DFT results

1. YNiBi2 [P4/nmm]: DFT (r2SCAN) ε1 at 633 nm 2.2, absorptive part ε2 of the complex permittivity for 633 nm light 13